Within r2SCAN+rVV10, initially bare Rh(100), after adsorbing 13.9 N per nm² (1.15 nm² cell) (remark: a rebuilt layer, which a real surface needn't reach; from a provisional projection; its electronic state is in doubt; r2SCAN+rVV10's magnetism here may be an artefact) is found to have an initial mean ICOHP of intact Rh–Rh backbonds, surface Rh later bonded to 1 added N of -1.19 eV and a bond-averaged ICOHP for intact back bonds from surface Rh with 1 added N to neighboring Rh, after modification of -1.00 eV.